{"formula": "NiCuAl₂(110) slab", "sg": "P4/mmm", "case": "6.2 Å thick film", "xc": "DFT-LDA", "work function Φ [eV]": 4.79}
{"formula": "Sn₃GeS₂Se₆", "case": "2D sheet", "xc": "r2SCAN meta-GGA", "remark": "doubtful: it includes the strain energy of another functional's geometry", "enthalpy of mixing from the two-dimensional end members Sn₂SSe₃ and Ge₂SSe₃ of the same structure type [meV atom⁻¹]": 11.53}
{"formula": "TiCrSb₂(101̄0) slab", "sg": "P3̄m1", "case": "14.0 Å thick film", "xc": "r2SCAN meta-GGA", "remark": "doubtful", "DOS within ~0.2 eV of EF [states/eV per atom]": 0.439, "spin polarization near the Fermi level [%]": -24.04, "maximum local spin moment [μ_B]": 3.195}
{"formula": "NaCrSe2", "sg": "R-3m", "case": "(11-20) surface, 5.7 Å film", "xc": "DFT-LDA", "maximum local spin moment [μ_B]": 3.225}
{"formula": "BiSbSeTe2", "sg": "R3m", "xc": "PET-OMat-S+D3(BJ) (machine-learned potential)", "atomic volume [Å3/atom]": 30.6}
{"formula": "Li₆SbAs", "sg": "Amm2", "xc": "DFT (PBEsol)", "directionally averaged hole effective mass (harmonic mean) [m_e]": 0.445, "alloy formation enthalpy from the P63/mmc parent compounds Li₃Sb and Li₃As [meV atom⁻¹]": 9.644}
{"formula": "HfZrSi₂C₄", "sg": "Cm", "xc": "r2SCAN+rVV10", "ΔHf [eV atom⁻¹]": -0.19}
{"formula": "MgCaO₂(101̄0) slab", "sg": "R3̄m", "case": "4.6 Å thick film", "xc": "DFT (PBEsol)", "CBM depth below vacuum [eV]": 1.81}
{"formula": "Na₂BiNbO₆", "sg": "Fm3̄m", "xc": "MACE-MPA-0+D3(BJ) (machine-learned potential)", "ΔHf [eV atom⁻¹]": -1.90}
{"formula": "Mg₂SnSiN₄", "sg": "I4̄", "case": "neutral Mg-on-Sn antisite (MgSn), relative to the pure elements, supercell of 32 atoms", "xc": "SevenNet-l3i5 (machine-learned potential)", "ΔEf [eV]": 1.60}
{"formula": "Li₂TaNbO₆(010) slab", "sg": "Amm2", "case": "13.1 Å thick film", "xc": "DFT (PBEsol)", "calculated smallest valence-to-conduction band gap at the same k-point [eV]": 3.401}
{"formula": "SnSi₅", "sg": "C2/m", "case": "In dopant on a Sn site (InSn), with 25% indium", "xc": "PW91", "calculated E_LUMO − E_HOMO [eV]": 0.000}